Computed values

At the HSE06-D3(BJ) level, the band of the O-H stretch of weakly hydrogen-bonded OH bonded to Si (the lower in wavenumber of 2 such; one mode per cell) at the reacting site before the step O-SiMe3* + SiCl4 → O-SiCl3* + SiMe3Cl (earlier: SiMe3(NMe2) binds at O-H and loses NMe2 as HNMe2) on α-cristobalite SiO2(101) with 4.9 single silanols per nm² (1.6 nm² cell) (remark: such values missed their lab check in r2SCAN+rVV10) shows a harmonic wavenumber of 3795 cm-1. At the r2SCAN+rVV10//rev-vdW-DF2 level, NH$_{3}$ adsorbed on the Mo(321) surface precovered with 1.2 × 10^14 C$_{6}$H$_{6}$/cm² (1.67 nm² cell) (remark: the same calculation in rev-vdW-DF2 missed its lab check on clean surfaces) shows an adsorption energy (negative if bound) of -1.16 eV. According to harmonic transition-state theory on rev-vdW-DF2, the reaction MoCl4* → MoCl3* + Cl* on Si-terminated tetragonal MoSi2(112) precovered with 5.6 I per nm² (1.24 nm² cell) (remark: this method missed its lab check on clean surfaces' barriers; the surface itself rearranges; the layer rearranges into a higher form than its reference, and a lower one may exist; the barrier may be too high, as the path starts above the reactants' lowest state; the saddle has no imaginary mode on a rigid slab; the search may have missed a lower arrangement of the layer; may be too fast, as any rise to the separated fragments isn't counted) has a log10 of the forward rate constant in s⁻¹ (200 °C) of 4.7, a log10 of the forward rate constant in s⁻¹ (300 °C) of 5.9 and a log10 of the forward rate constant in s⁻¹ (400 °C) of 6.8. At the HSE06 level, Ta on La's site in rhombohedral LaAlO3 (R-3c) shows a highest stable charge of 2 e and a lowest stable charge of -1 e. At the harmonic transition-state theory on rev-vdW-DF2 level, the splitting of adsorbed SiF$_{3}$N(CH$_{3}$)$_{2}$ into adsorbed SiF$_{2}$N(CH$_{3}$)$_{2}$ and one fluorine adatom on the silicon-terminated (210) face of HfSi (axis lengths b < c < a) (remark: this method missed its lab check on barriers; the barrier may be too low, as DFT didn't follow the whole path; DFT didn't follow the whole path) shows a log10 of the forward rate constant in s⁻¹ (200 °C) of 9.8, a log10 of the forward rate constant in s⁻¹ (300 °C) of 10.2, a log10 of the forward rate constant in s⁻¹ (400 °C) of 10.4, a log10 of the backward rate constant in s⁻¹ (300 °C, per site at unit coverages) of 1.9 and a log10 of the reaction probability per collision from the gas (300 °C) of -0.4. At the r2SCAN + one-dimensional multiphonon theory with HSE06 coupling level, C$_{i}$ in diamond cubic silicon (Fd$\bar{3}$m, No. 227) (net spin 1 μB at charge +1 and 0 μB at charge 0) (remark: other routes probably dominate; such values missed their lab check badly, and real capture can be far faster) shows a direct multiphonon capture cross-section at 300 K (electron capture at charge +1) of 2.1e-21 cm². According to PBEsol on HSE06 geometries, Li$_{Ga}$–O$_{N}$ in wurtzite gallium nitride (charge +1, spin 1, about C1 symmetry, nucleus: Ga with 4 N at 1.93 to 1.95 Å, 1.95 Å from the atom with the most spin, the highest in isotropic coupling's size of 3 such) has a quadrupole coupling eQVzz/h of ⁶⁹Ga of 8.51 MHz and a net spin on the atom (in its Voronoi cell) of 0.001 electrons. At the harmonic transition-state theory on r2SCAN+rVV10//rev-vdW-DF2 level, H transfer to the surface (AlH(CH$_{3}$)$_{2}$* → Al(CH$_{3}$)$_{2}$* + H*) on the Al-terminated Al$_{3}$Ta(110) slab with a preadsorbed I layer of 5.7 atoms nm⁻² (1.4 nm² cell) (remark: the same calculation in rev-vdW-DF2 missed its lab check on clean surfaces' barriers; an adsorbed state may be short-lived) shows a log10 of the forward rate constant in s⁻¹ (200 °C) of 8.4, a log10 of the forward rate constant in s⁻¹ (300 °C) of 9.0, a log10 of the forward rate constant in s⁻¹ (400 °C) of 9.5 and a log10 of the backward rate constant in s⁻¹ (300 °C, per site at unit coverages) of 5.0.